DFT results

With r2SCAN, we obtain for monoclinic CdZn2S3 in Cc an rms displacement of S along the a axis at 298 K of 0.097 Å, a square root of the b-axis mean-square displacement of S at 298 K of 0.096 Å and an rms thermal displacement of S atoms parallel to c at 298 K of 0.098 Å.
With r2SCAN+rVV10, we obtain for triclinic MgGa2TeSe3 in P1 an rms displacement of Mg along the a axis at 298 K of 0.121 Å, a square root of the b-axis mean-square displacement of Mg at 298 K of 0.116 Å, an rms thermal displacement of Mg atoms parallel to c at 298 K of 0.126 Å, an rms displacement of Ga along the a axis at 298 K of 0.113 Å, a square root of the b-axis mean-square displacement of Ga at 298 K of 0.113 Å and an rms thermal displacement of Ga atoms parallel to c at 298 K of 0.106 Å.
With r2SCAN+rVV10, we obtain for monoclinic NiP2S6 in C2 an rms displacement of Ni along the a axis at 298 K of 0.080 Å, a square root of the b-axis mean-square displacement of Ni at 298 K of 0.083 Å, an rms thermal displacement of Ni atoms parallel to c at 298 K of 0.104 Å, an rms displacement of P along the a axis at 298 K of 0.085 Å, a square root of the b-axis mean-square displacement of P at 298 K of 0.088 Å and an rms thermal displacement of P atoms parallel to c at 298 K of 0.108 Å.
With r2SCAN, we obtain for tetragonal NaBiCu2F8 in I422 an rms thermal displacement of F atoms parallel to c at 298 K of 0.136 Å and a u_rms,⊥c(F, 298 K) of 0.125 Å.